Calculated properties

strontium calcium lead oxide Sr24Ca7PbO32 in R3m, #160 by PBE0 -> magnetic moment 0.0 μB per atom
Nd4SmN4 in C2/m by r2SCAN (remark: 4f moments left out) -> magnetic moment 0.1 μB per atom
copper magnesium niobium oxide CuMg2Nb2O8 in C2/c, #15 by r2SCAN -> magnetic moment 0.0 μB per atom
silver zinc nickel oxide AgZn7Ni8O16 in R-3m, #166 by r²SCAN+U (remark: the magnetic order is undecided) -> magnetic moment 0.1 μB per atom
Ta2CH2 in P-3m1, #164 by r2SCAN -> magnetic moment 0.0 μB per atom
Al2MgPo4 in I-4, #82 by r²SCAN+rVV10 -> magnetic moment 0.0 μB per atom
dysprosium molybdenum technetium selenide DyMo4Tc2Se8 in P-1, #2 by r2SCAN (remark: 4f moments left out; the magnetic order is undecided) -> magnetic moment 0.0 μB per atom
platinum tin selenide PtSnSe in P213, #198 by r2SCAN -> magnetic moment 0.0 μB per atom
MnTe2O5 in P42/nbc by r²SCAN+U -> magnetic moment 0.0 μB per atom
gadolinium lutetium gallium oxide Gd7LuGa8O24 in Cm, #8 by r2SCAN (remark: the magnetic order is undecided) -> magnetic moment 0.2 μB per atom
indium bismuth phosphide In2BiP in I-42d, #122 by r²SCAN+rVV10 -> magnetic moment 0.0 μB per atom
KSb2Se4 in P-1, #2 by r²SCAN+rVV10 -> magnetic moment 0.0 μB per atom
Al2CaSrSi2N6 in P1, #1 by HSE06 -> magnetic moment 0.0 μB per atom
titanium tungsten carbide Ti3WC4 in I4/mmm, #139 by r2SCAN -> magnetic moment 0.0 μB per atom
FeNiSiO4 in Pnma, #62 by r²SCAN+U -> magnetic moment 0.0 μB per atom
zirconium nickel germanide ZrNi3Ge2 in C2/m, #12 by r2SCAN (remark: the magnetic order is undecided) -> magnetic moment 0.0 μB per atom
YCa2SbO6 in P21/c, #14 by r2SCAN -> magnetic moment 0.0 μB per atom
aluminum tantalum nitride AlTaN2 in P63/mmc, #194 by r2SCAN -> magnetic moment 0.0 μB per atom
titanium tin oxide Ti3SnO8 in Immm, #71 by r²SCAN+U -> magnetic moment 0.0 μB per atom
Ni-Pd-Ga compound NiPdGa in Pnma, #62 by r²SCAN+rVV10 -> magnetic moment 0.0 μB per atom
mercury thallium telluride Hg6Tl2Te in C2/c, #15 by r²SCAN+rVV10 -> magnetic moment 0.0 μB per atom
Hf-Hg compound Hf2Hg in I4/mmm, #139 by r²SCAN+rVV10 -> magnetic moment 0.0 μB per atom
potassium silver telluride KAg3Te2 in C2/m, #12 by r²SCAN+rVV10 -> magnetic moment 0.0 μB per atom
cerium platinum germanide CePtGe2 in Immm, #71 by r2SCAN -> magnetic moment 0.1 μB per atom
PdAg18N6Se5O18 in P1, #1 by r2SCAN -> magnetic moment 0.0 μB per atom
Ga7Fe8MnTe8O48 in C2, #5 by HSE06 -> magnetic moment 0.1 μB per atom
titanium niobium carbide Ti3NbC2 in R-3m, #166 by LDA -> magnetic moment 0.0 μB per atom
Zr-Ni-Sn compound ZrNiSn in P63mc, #186 by r2SCAN -> magnetic moment 0.0 μB per atom
barium nickel oxide BaNi4O8 in R-3m, #166 by r²SCAN+U -> magnetic moment 0.0 μB per atom
Ge2TeS in Pmc21 by r²SCAN+D4 -> magnetic moment 0.0 μB per atom
Ca-Co-Ga compound Ca3Co4Ga4 in I-43m, #217 by r2SCAN -> magnetic moment 0.0 μB per atom
CsHgNO3Cl2 in P63/mmc, #194 by r²SCAN+rVV10 -> magnetic moment 0.0 μB per atom